Computed values

amorphous gallium zinc oxide with an atomic Ga:Zn ratio of 1:2, O atom (bonded to 2 Ga and 1 Zn; to 1 Ga and 2 Zn without the defect; 2.63 Å from the defect) at an O vacancy holding one H (charge -1; as H on metal; the missing O was bonded to 1 Ga and 2 Zn; nearest metals Zn at 1.4 Å, Ga at 1.6 Å, Zn at 2.3 Å, Zn at 3.2 Å and Zn at 3.3 Å)
functional: r²SCAN
remark: such values missed their lab check; a learned potential made the glass; metals trap two of the electrons, and in HSE06 such forms are almost never as stable as charge +1
oxygen-17 quadrupolar coupling C_Q: 4.45 MHz
asymmetry ηQ of the quadrupole coupling tensor: 0.53